Compound  Space group  System  Functional  Remark  Result
B4AlNSb4  R3m  -  PBEsol  without LO-TO splitting  maximum zone-center phonon frequency (no LO-TO splitting) 839 cm^-1
ScYSi2O7  C2  -  LDA  -  electron effective mass 1.87 m₀
Ga5AlAs6  Cm  -  GFN1-xTB (tight binding)  -  lowest zone-centre optic mode frequency (negative when imaginary) 45.37 cm^-1
Fe7Pd  Cmmm  +2% [100] uniaxial strain  r2SCAN  -  DOS within ~0.2 eV of EF 0.675 states/eV per atom; DOS spin polarization near EF -61.20 %; max. atomic spin moment ms 2.930 μ_B